DFT results

Compound; Symmetry; Functional; Width of the photon-energy range with hyperbolic dispersion [eV]; avg. Im ε_inter for λ from 800 to 2500 nm
Ca2Au3Zn2 intermetallic; #12; r2SCAN meta-GGA; 0.00; 35